According to r2SCAN, vacancy-mediated migration of Be in TiB2 [P6/mmm] (Ti-site substitutional–vacancy pair, vacancy also on the Ti site) (remark: this method missed its lab check; may not be converged with the cell's size) has an activation energy of diffusion at a fixed vacancy concentration of 4.79 eV. At the RPBE on r²SCAN geometries level, Ag migration by the vacancy mechanism in MoP [P-6m2] (on Mo's site, paired with a vacancy of Mo) (remark: the same calculation in r2SCAN missed its lab check; a structure wasn't relaxed in its final electronic state) shows an activation energy of diffusion at a fixed vacancy concentration of 3.49 eV. At the PBEsol on r²SCAN geometries level, vacancy-mediated migration of Mg in AlV2C [P63/mmc] (Al-site substitutional–vacancy pair, vacancy also on the Al site) (remark: the same calculation in r2SCAN missed its lab check) shows an activation energy of diffusion at a fixed vacancy concentration of 0.89 eV. According to optB86b-vdW on r²SCAN geometries, Ru migration by the vacancy mechanism in Ni3Si [Pm-3m] (on Ni's site, paired with a vacancy of Ni) (remark: the same calculation in r2SCAN missed its lab check; an upper bound) has an activation energy of diffusion at a fixed vacancy concentration of 1.00 eV. According to optB86b-vdW on r²SCAN geometries, vacancy-mediated migration of Co in AlRh [Pm-3m] (Al-site substitutional–vacancy pair, vacancy also on the Al site) (remark: the same calculation in r2SCAN missed its lab check) has an activation energy of diffusion at a fixed vacancy concentration of 2.59 eV. According to optB86b-vdW on r²SCAN geometries, vacancy-mediated migration of Zn in NbN [P-6m2] (N-site substitutional–vacancy pair, vacancy also on the N site) (remark: the same calculation in r2SCAN missed its lab check) has an activation energy of diffusion at a fixed vacancy concentration of 2.25 eV. At the r2SCAN level, vacancy-mediated migration of Li in RuSi [Pm-3m] (Si-site substitutional–vacancy pair, vacancy also on the Si site) (remark: this method missed its lab check; may not be converged with the cell's size) shows an activation energy of diffusion at a fixed vacancy concentration of 2.72 eV. According to r2SCAN, Pt migration by the vacancy mechanism in RhSi [Pnma] (on Rh's site, paired with a vacancy of Rh, axes b < a < c) (remark: this method missed its lab check) has an activation energy of diffusion at a fixed vacancy concentration of 2.89 eV.